Computed values

We ran r2SCAN+D3(BJ) on RuO4 (C2/c, #15) (-1.5% (100) biaxial strain) and found that its unit-cell edge length a is 9.181 Å, its b-axis lattice constant is 4.243 Å, its lattice constant c is 8.147 Å, its density ρ is 3.850 g cm⁻³, its ⟨dNN⟩ is 1.688 Å and its shortest Ru nearest-neighbour distance is 1.688 Å. Experiment gives unstrained RuO4 (monoclinic, C2/c) a density of 3.29 g/cm³ (298 K).